Calculated properties

We ran r²SCAN+U on NiTcF6 (space group Pn-3) and found that its V/N is 13.3 Å^3/atom.